| compound | symmetry | case | theory | remark | result |
|---|---|---|---|---|---|
| As3Ga3InSb | Amm2 | - | PBEsol | - | atomic volume 25.5 Å3/atom |
| Cl6TeTl2 | Fm-3m | +2% uniaxial strain along [001], other dimensions held | LDA | doubtful | directional harmonic mean hole mass ⟨1/m_h*⟩⁻¹ 3.479 m0 |